DFT results

1. PdVSe4 (P-3m1): PBEsol (remark: the magnetic order is undecided) maximum local magnetic moment 1.25 Bohr magnetons, magnetic polarization J 0.12 T, spin polarization ratio at the Fermi energy (absolute value) 82 %, magnetic energy difference ΔE = E_other − E_FM (lowest-energy other order) 2 meV per magnetic atom
2. Ca2OCl2 (R-3m): HSE06 computed band gap 5.77 eV
3. Mg2MoO5 (I4/mmm): r2SCAN crystal density 3.20 g/cc, energy above the lowest-energy combination of other phases 210 meV atom⁻¹, cohesion energy 5.31 eV atom⁻¹
4. TiSeF8 (P2_1/c): r2SCAN+rVV10 formation enthalpy -2.75 eV atom⁻¹
5. BeMo2O4 (Fd-3m): r2SCAN+U net magnetic moment μ 0.86 μB/atom
6. AcSbS3 (I4/mcm): r2SCAN+rVV10 net magnetic moment μ 0.00 μB/atom
7. Bi4O2(SO4)S3 (P1): r2SCAN+rVV10 formation enthalpy -1.09 eV atom⁻¹
8. Mo2Re2H3 (P-3m1): r2SCAN computed band gap 0.00 eV
9. alpha-MnAs (P63/mmc): r2SCAN maximum local magnetic moment 3.73 Bohr magnetons, magnetic polarization J 1.23 T, spin polarization ratio at the Fermi energy (absolute value) 7 %, magnetic energy difference ΔE = E_other − E_FM (lowest-energy other order) 75 meV per magnetic atom; vs experiment: ordered moment = 3.5 μB (NiAs type, powder, for Mn, 130 K, magnetic form factor extrapolated to zero scattering vector, neutron diffraction), saturation magnetisation = 1.09 T (extrapolated to 0 K)
10. zavaritskite (BiOF): r2SCAN formation enthalpy -1.92 eV atom⁻¹
11. Zr3Pt4Sb4 (I-42m): HSE06 computed min. direct gap 1.90 eV
12. Mg2ZrO3 (P6_3/mmc): r2SCAN atomic volume 10.3 Å³/atom
13. CaMg3Cd2Bi4 (P2/m): r2SCAN+rVV10 computed band gap 0.06 eV
14. HgW6O18 (Pmc2_1): HSE06 net magnetic moment μ 0.00 μB/atom
15. NiAlGe2 (R-3m): r2SCAN formation enthalpy -0.19 eV atom⁻¹
16. TiO(CO3) (Fdd2): r2SCAN+rVV10 net magnetic moment μ 0.00 μB/atom
17. SrMnWO6 (P2/c): r2SCAN+U formation enthalpy -2.43 eV atom⁻¹
18. CrNi2Ir (P4_2/mmc): r2SCAN atomic volume 12.0 Å³/atom
19. CoInSn2 (P4/nmm): r2SCAN atomic volume 21.5 Å³/atom
20. LuNbO3 (R-3): r2SCAN formation enthalpy -3.13 eV atom⁻¹
21. TiAsO3 (C2): r2SCAN+U+rVV10 net magnetic moment μ 0.00 μB/atom
22. m-ZrO2: r2SCAN+U crystal density 5.78 g/cc; vs experiment: density = 5.73 g/cm³ (baddeleyite, single crystal, approximate, natural mineral)
23. Be2AlF7 (R-3): HSE06 computed min. direct gap 10.61 eV
24. Hf2GeN4 (P4_122): r2SCAN net magnetic moment μ 0.00 μB/atom
25. LaYRhAl4Si2 (P4/nmm): r2SCAN B_0 93 GPa
26. CsBPO4F (P213), wavelength: 589: HSE06 with independent particles, at long wavelengths long-wavelength refractive index (HSE06-IPA) 1.55, static birefringence Δn (HSE06, IPA) 0.000
27. AgMo(PO4)F2 (P2_12_12_1): r2SCAN+U computed min. direct gap 1.61 eV
28. Na4SrLa3Ta2V6O24 (R32), u: 2.9, j: 0.36, bands: r2scan, kelvin: 600: r2SCAN+DMFT on the frontier bands at 600 K with U = 2.9 eV and J = 0.36 eV, paramagnetic paramagnetic gap from DMFT on the frontier bands 0.0 eV, screened local moment along a single axis in paramagnetic frontier-band DMFT 0.8 Bohr magnetons
29. Sn2GeO6 (P-31m): r2SCAN+rVV10 atomic volume 10.7 Å³/atom
30. CdFe4V2O12 (P63/mmc): r2SCAN+U net magnetic moment μ 0.00 μB/atom
31. RhOSe (P2_1/c): r2SCAN+rVV10 atomic volume 14.2 Å³/atom
32. PbSn3Te4 (Pm-3m): r2SCAN+rVV10 net magnetic moment μ 0.00 μB/atom